Simulation summary

TASK run on Rb2TaNbO6 in Imm2, +2.25% [010]/[100] shear strain finished: electron effective mass = 0.61 mₑ
PET-OMAD-S (machine-learned potential) run on AgGa3AsPSe2 in P1 finished: enthalpy of formation = -0.37 eV/atom
LDA run on KBiSTe in R3m, ordered R3m structure with 33% unlike-atom pairs finished: V/N = 30.3 A^3/atom
vdW-DF3-opt1 run on ZrS in P4/nmm, +2% uniaxial strain along [100], other dimensions held finished: density of states N(E) averaged over approximately EF ± 0.2 eV = 0.687 states/eV per atom, mean Fermi velocity ⟨vF⟩ = 4.883 10⁵ m/s, elastic strain energy = 4.262 meV/atom, uniaxial stress σ (positive in tension) = 4.007 GPa
M11 run on LiCuAl2Se2S2 in C2 finished: calculated band-gap energy = 7.99 eV
HSE06 run on HfMo6P4 in P-6m2, at 3 gigapascals finished: V/N = 14.3 A^3/atom
r²SCAN run on Li4Co7O16 in P2_1 finished: VRH shear modulus G = 57.46 GPa, VRH Young's modulus = 148.7 GPa, largest local spin magnetic moment μ_spin = 2.761 μB, ν (Hill average) = 0.294, speed of sound (longitudinal, polycrystalline) = 6.614 km/s, polycrystalline transverse sound velocity = 3.572 km/s
GW (G₀W₀@PBE) run on KYHfTiO6 in F-43m finished: calculated direct band gap = 3.791 eV
HSE06 run on Cd2Hg2ZnSe5 in I-4m2, +2% uniaxial strain along [001], other dimensions held finished: calculated band-gap energy = 0.71 eV
PBEsol run on Pt2Al in I4/mmm finished: density of states N(E) averaged over approximately EF ± 0.2 eV = 0.352 states/eV per atom, mean Fermi velocity ⟨vF⟩ = 8.759 10⁵ m/s, VRH shear modulus G = 71.06 GPa, VRH Young's modulus = 193.2 GPa, ν (Hill average) = 0.360, speed of sound (longitudinal, polycrystalline) = 4.495 km/s
PBEsol+SOC run on ReRuIr4 in P2/m finished: density of states N(E) averaged over approximately EF ± 0.2 eV = 0.773 states/eV per atom
HSE06 run on MgGaSbS in R3m, at the lattice parameters of CdGaSbS finished: calculated direct band gap = 1.508 eV
LDA run on rock-salt InN in Fm-3m, biaxially strained by -2.4% in the (001) plane finished: lowest optical phonon frequency at Γ (imaginary shown as negative) = 164.6 cm^-1
PBEsol+DMFT run on K2MnFeC6N6 in Fm-3m finished: maximum PM-phase persistent d-shell moment = 4.748 μB, largest instantaneous d-shell moment m_inst = 4.774 μB
rVV10 run on C6H14P4O4Te2 in P-1, -2.4% biaxial strain in the (001) plane finished: unit cell dimension a = 5.790 Å, b-axis length = 7.422 Å, cell length c = 10.23 Å, D_calc = 2.202 g/cc, nearest-neighbor distance averaged over all atoms = 1.369 Å, minimum first-shell coordination distance d_min of Te = 2.049 Å
PET-OMat-S (machine-learned potential) run on PbBeZnSe3 in P3m1 finished: V/N = 25.5 A^3/atom